DFT results

Compound & System & Method & Remark & Surface coverage θ from the molecules' van der Waals radii & Maximum pinhole diameter [angstrom] & Mean top-atom height of the adsorbed molecules above the surface [angstrom] \\
\hline
clean ruthenium (0001) surface & inhibitor layer of butylamine (bound by BuNH2 → C4H10N* + ½ H2), surface cell area 1.57 nm², 0.6 molecules nm⁻² & r2SCAN+rVV10 & - & 0.21 & 8.9 & 4.5 \\
methylated amorphous SiO₂ with 2.8 Si-CH₃/nm² and 1.4 OH/nm² (model of SiOCH) & full inhibitor layer of acetic acid (bound by AcOH + OH* → C2H3O2* + H2O), surface cell area 1.45 nm², 0.7 molecules nm⁻² & r2SCAN+rVV10 & another form might fill its gaps; one patch of a glass that a learned potential made; the slab may have a lower form & 0.12 & 12.2 & 2.2 \\
clean copper (111) surface & inhibitor layer of butylphosphonic acid (bound by BuPO3H2 → PC4H10O3* + ½ H2), surface cell area 1.48 nm², 0.7 molecules nm⁻² & r2SCAN+rVV10 & - & 0.27 & 8.8 & 5.1 \\
(110)-oriented Mo with a (2×1) superstructure of O in threefold hollows (one O per two surface Mo atoms) & inhibitor layer of (dimethylamino)trimethylsilane (bound by SiMe3(NMe2) → SiC3H9* + C2H6N*), surface cell area 1.82 nm², 0.6 molecules nm⁻² & r2SCAN+rVV10 & sensitive to the site & 0.30 & 8.6 & 3.8 \\
clean tungsten (110) surface & inhibitor layer of bis(dimethylamino)dimethylsilane (bound by SiMe2(NMe2)2 → SiC4H12N* + C2H6N*), surface cell area 1.48 nm², 0.7 molecules nm⁻² & r2SCAN+rVV10 & - & 0.43 & 6.1 & 4.6 \\
a-Si₃N₄ with 4.3 NH₂/nm² and 4.3 NH/nm² & inhibitor layer of trimethoxy(phenyl)silane (bound by SiPh(OMe)3 + H* → SiC8H11O2* + CH4O), surface cell area 1.16 nm², 0.9 molecules nm⁻² & r2SCAN+rVV10 & one patch of a glass that a learned potential made; the slab has a lower form; this layer may not form & 0.41 & 6.3 & 5.1 \\
amorphous HfO2 with 6.7 OH per nm² & inhibitor layer of HCOOH (bound by HCOOH + OH* → CHO2* + H2O), 1.19 nm² cell, 0.8 molecules per nm² & r2SCAN+rVV10 & one patch of a glass that a learned potential made & 0.12 & 10.2 & 2.9 \\
amorphous Al₂O₃ with 7.2×10¹⁴ OH/cm² & inhibitor layer of (diethylamino)trimethylsilane (bound by SiMe3(NEt2) + H* → SiC3H9* + C4H11N), surface cell area 1.11 nm², 0.9 molecules nm⁻² & r2SCAN+rVV10 & one patch of a glass that a learned potential made; the slab has a lower form; this layer may not form & 0.26 & 8.1 & 3.9 \\
clean (100)-oriented TiN surface & inhibitor layer of chlorotrimethylsilane (bound by SiMe3Cl → SiC3H9* + Cl*), surface cell area 1.78 nm², 0.6 molecules nm⁻² & r2SCAN+rVV10 & its electronic state is in doubt & 0.24 & 9.0 & 4.9 \\